First-principles data

The (11-20) face of Cd4HgSTe4 (R3m) (9.0 Å thin film) was studied in EV93, where its CBM depth below vacuum equals 3.52 eV.

The (110) face of MnCoO4 (Imma) (8.0 Å thin film) was studied in HISS (remark: doubtful: this k-mesh is coarse for a metal), where its CBM depth below vacuum equals 5.56 eV.